Computed values

Within r²SCAN molecular dynamics, the recoil ejection of AlBr from the surface of clean Al(111) surface after addition of 3.6 Br/nm² (kick along the outward normal to the group AlBr as a whole with ligands that it shared with its neighbours, which has 9 Al-Al and 1 Br-Al bonds to the surface and whose Al lies 2.66 Å below the highest atom, 0.83 nm² cell at 0 K, one trajectory after a recoil of 3.212 eV) is found to have a net spin moment inside the atomic spheres of the AlBr at 23.01 fs of 0.00 μB, a net spin moment inside the atomic spheres of the AlBr at 44.76 fs of 0.00 μB, a net spin moment inside the atomic spheres of the AlBr at 70.07 fs of 0.00 μB, a net spin moment inside the atomic spheres of the AlBr at 97.34 fs of 0.00 μB, a net spin moment inside the atomic spheres of the AlBr at 132.4 fs of 0.00 μB and a net spin moment inside the atomic spheres of the AlBr at 183.05 fs of 0.00 μB. Within rev-vdW-DF2, the band of the N-H stretch of NH bonded to two Hf and Mo (one mode per cell) at the reacting site after the step N-H* + MoO2Cl2 → N-MoO2Cl* + HCl on aminated monoclinic HfO$_2$(001) with surface densities of 3.8 bridging NH$_2$/nm² and 3.8 bridging OH/nm² (1.1 nm² cell) (remark: such values missed their lab check in r2SCAN+rVV10; the product may have lower forms) is found to have a harmonic wavenumber of 3374 cm-1. The reaction SiCl3CH3(g) → SiCl2CH3* + Cl* (dissociative adsorption) at the two atoms of one dimer (bare Si and bare Si) on 3C-SiC(001)-2×1 with the rest of the surface covered by H (1.52 nm² cell) was studied in r²SCAN+rVV10 (remark: not checked against measurements), where its adsorption energy prior to reaction, negative for binding equals -0.55 eV and its E(product) − E(separated reactants) equals -2.81 eV. Within r²SCAN+rVV10 + harmonic transition-state theory, a two-Al-backed O dangling-bond trap near the amorphous Al$_2$O$_3$/single-layer MoS$_2$ interface (1.7 Å into the amorphous Al2O3 from interface 1, total charge 0, reaction: O-H + H′2 → O-H′ + HH′) (remark: one path at one site in one model; an end point may not be fully relaxed; more than one step, with one saddle converged; only H's modes are counted; no tunnelling; not checked against measurements) is found to have a ratio of reverse rate constants for H and D, k$_r$(H)/k$_r$(D), at 125 °C of 4.1 and a ratio of reverse rate constants for H and D, k$_r$(H)/k$_r$(D), at 400 °C of 3.1. Within hybrid DFT (HSE06), the F–F complex (FO–FO) in α-quartz germanium dioxide in P3$_1$21, No. 152 (charge +1, spin 1/2, about C1 symmetry, nucleus: O with 2 Ge at 1.73 to 1.74 Å, 1.73 Å from the atom with the most spin) (remark: this charge is never the stable one) is found to have a ¹⁷O principal hyperfine coupling constant (smallest in magnitude) of -126 MHz, a principal component of A(¹⁷O) with the second-largest magnitude of -126 MHz, a ¹⁷O HFC principal value A$_{ii}$ (greatest in magnitude) of -157 MHz and a core contribution to the ¹⁷O Fermi contact term of 5.00 MHz. Within LAK on r²SCAN geometries, an O atom (bonded to 1 In and 3 Zn at 1.92 to 2.14 Å) in a-InGaZnO (In:Ga:Zn = 5:1:6) (defect-free, quenched sample 7) (remark: such values missed their lab check; a learned potential made the glass; the sign means little, as η is near 1) is found to have a NQCC C_Q for ¹⁷O of -1.89 MHz. Within PBEsol on rescaled r²SCAN geometries, a freestanding [110]-oriented nanowire, 2.03 nm in diameter, of scandium trialuminide in Pm$\bar{3}$m, No. 221 (110 atoms per repeat, as Al82Sc28, 300 K, current along the wire) (remark: not checked against measurements; a slightly lower magnetic state may exist) is found to have a ballistic conductance G$_b$ of 13.1 G₀, a ballistic conductance normalised to cross-sectional area of 0.314 ×10¹⁵ S/m², a ballistic conductance per area normalized to the bulk value of 0.545 and a CRTA conductivity divided by the bulk value at identical τ of 0.185. Within hybrid DFT (HSE06), O-site N (NO) in monoclinic zirconia in P2$_1$/c, No. 14 (on the O site with 3 Zr neighbours at a mean 2.09 Å, net spin 1 μB at charge +4 and 0 μB at charge +3, in a metastable form at charge +4) (remark: it has rearranged away from the named sites; one charge is never the lowest (negative U); the spin is unsure) is found to have a trap level E$_t$ − E$_v$ (3+/4+) of 1.47 eV and a trap depth E$_c$ − E$_t$ (3+/4+) of 3.82 eV.